Task: estimate the optB88-vdW//rev-vdW-DF2 result for H$_{2}$(ads) → 2 H(ads) on acac-covered Ir(211) (2.2 ligands nm⁻²) (1.82 nm² cell, acac: acetylacetonate) (remark: not checked against measurements; it may split as it lands).
Answer: reaction energy for separately adsorbed reactants and products -0.69 eV

Task: estimate the r²SCAN+rVV10//rev-vdW-DF2 result for *AlI$_{3}$ → *AlI$_{2}$ + *I on NiAl(100) (Al-terminated) (remark: this method puts whole depositions too far uphill; an adsorbate has partly split).
Answer: reaction energy for separately adsorbed reactants and products -0.33 eV